Simulation summary

| Compound | Space group | Method | Maximum local spin moment [μ_B] |
|---|---|---|---|
| Cs4BiVCl12 | R-3m | r²SCAN | 0.619 |
| GdPd3As2 | C2/m, #12 | PBE+U | 6.910 |